First-principles data

[r2SCAN] PuPdSn (P63/mmc): nearest-neighbour Pd–Sn distance = 2.85 Å, Pu–Pu nearest-neighbor distance = 3.04 Å
[r2SCAN] ScHfTi2N4 (P2/m): nearest-neighbour Ti–N distance = 2.15 Å, nearest-neighbour Hf–N distance = 2.21 Å, nearest-neighbour Sc–N distance = 2.22 Å
[r2SCAN] Ti6Pd5Zn (Cmmm): nearest-neighbour Ti–Pd distance = 2.77 Å, nearest-neighbour Ti–Zn distance = 2.79 Å
[r2SCAN] InSn2 (I4/mmm): Sn–Sn nearest-neighbor distance = 3.32 Å, nearest-neighbour In–Sn distance = 3.35 Å